Computed values

r2SCAN gives tetragonal La2NiPdC in P4/mmm, tetragonal an ε2^inter(0.5 eV) of 33, an ε2^inter(0.75 eV) of 21, an ε2^inter(1 eV) of 17, an ε2^inter(1.25 eV) of 17, an ε2^inter(1.5 eV) of 19 and an ε2^inter(2 eV) of 19. r2SCAN+rVV10 predicts that monoclinic RhSbSe4 in C2/m, monoclinic has a shear modulus G of 26.0 GPa, a Young's modulus of 64.3 GPa, a Poisson coefficient of 0.24, a density ρ of 6.34 g cm⁻³, a K of 31.0 GPa and a universal elastic anisotropy (AU) of 4.1.